Computed values

DFT-r2SCAN gives Sr3Nb2CS4 (P2/c) a volume of 22.8 Å³ per atom.